Crystal & Symmetry & Case & Method & Result \\
\hline
Lu4 O12 Ti3 & R$\bar{3}$ & -1% biaxial strain in the (0001) plane & PBE0 & calculated direct band gap 5.188 eV \\
HfTaO4 & P-4m2 & - & DFT-PBE & atomic volume 11.0 Å^3/atom \\
wurtzite magnesium oxide & - & +1% biaxial strain in the (11-20) plane & DFT-r2SCAN & reciprocal of the direction-averaged inverse hole effective mass 1.087 m_e \\
Ag5CuSn2 & Pmm2 & -3% biaxial strain in the (100) plane, other dimensions held & revTPSS & calculated energy band gap 0.00 eV \\
germanium selenide & - & two-dimensional crystal, on the lattice of GeS & DFT (LDA) & ionization energy 3.79 eV \\
TiCrS2 & P-3m1 & - & BLYP & atomic volume 16.6 Å^3/atom \\
N3 Nb1 Ta1 V1 & P3m1 & - & PET-OMAD-S (machine-learned potential) & C$_{44}$ 196.6 GPa; ν$_{VRH}$ 0.225; v$_L$ (polycrystal) 7.593 km s⁻¹; polycrystalline transverse sound velocity 4.521 km s⁻¹; Debye temperature (elastic) 692.7 K \\
ordered Cd$_{0.5}$Zn$_{0.5}$S$_{0.5}$Se$_{0.5}$ & P3m1 & +1.5% biaxial strain in the (0001) plane & DFT-r2SCAN & lattice parameter a 4.120 Å; unit cell dimension c 13.32 Å; calculated density 4.897 g/cm³; mean nearest-neighbor separation 2.465 Å; shortest Zn–X distance (X in the first shell) 2.332 Å; d$_{max}$ from Zn to its first coordination shell 2.499 Å \\